Calculations on Ca2Nb3O8 (C2/m) with r2SCAN (remark: has imaginary modes) yield a largest imaginary phonon frequency of -141 cm⁻¹.
Calculations on CrF8In2Sr (P-1) with r2SCAN+U (remark: has imaginary modes) yield a largest imaginary phonon frequency of -12 cm⁻¹, a phonon cutoff frequency of 565 cm⁻¹ and a highest longitudinal-optic mode frequency at the Brillouin zone centre of 565 cm⁻¹.
With r2SCAN, we obtain for LaCdTl (P63/mmc) (remark: has imaginary modes) a largest imaginary phonon frequency of -77 cm⁻¹ and a phonon cutoff frequency of 149 cm⁻¹.
With r2SCAN+U, we obtain for Fe2O9PtSr3 (P-3m1) (remark: has imaginary modes) a largest imaginary phonon frequency of -112 cm⁻¹.